Calculated properties

CeNi₂ in Fd-3m; r²SCAN; a: 7.119 Å [observed: a = 7.19 Å (Cu2Mg type (C15))]